* AlMgYS4 [Imma, orthorhombic]: r²SCAN isochoric specific heat at 298 K 0.579 J/(g K)
* Fe2SrBa2O6 [I4/mmm, tetragonal]: r2SCAN+U isochoric specific heat at 298 K 0.407 J/(g K)
* PdV2O6 [C2/c]: r²SCAN isochoric specific heat at 298 K 0.536 J/(g K)
* Ga2GeS [I-42d]: r²SCAN isochoric specific heat at 298 K 0.377 J/(g K)
* In3TlS5 [C2/m, monoclinic]: r²SCAN isochoric specific heat at 298 K 0.295 J/(g K)
* α-sodium azide: r²SCAN isochoric specific heat at 298 K 1.09 J/(g K)
* BaCrSe2F [P21/m]: r²SCAN isochoric specific heat at 298 K 0.317 J/(g K)
* monoclinic lithium stannate: r²SCAN isochoric specific heat at 298 K 0.644 J/(g K)
* Ga2S3 [Cm]: r2SCAN+rVV10 isochoric specific heat at 298 K 0.468 J/(g K)
* HgMgSe2 [R3m, rhombohedral]: r2SCAN+rVV10 isochoric specific heat at 298 K 0.247 J/(g K)
* NaHF2 [Pnnm]: r²SCAN isochoric specific heat at 298 K 1.09 J/(g K)
* BeCdTe2 [Cm, monoclinic]: r2SCAN+rVV10 isochoric specific heat at 298 K 0.242 J/(g K)
* TmCsS2 [R-3m, rhombohedral]: r2SCAN+rVV10 isochoric specific heat at 298 K 0.257 J/(g K)
* Cd3O2S [Cc, monoclinic]: r²SCAN isochoric specific heat at 298 K 0.328 J/(g K)
* europium hydride bromide [P4/nmm, tetragonal]: r²SCAN isochoric specific heat at 298 K 0.240 J/(g K)
* KCu2NbS4 [Ama2]: r²SCAN isochoric specific heat at 298 K 0.467 J/(g K)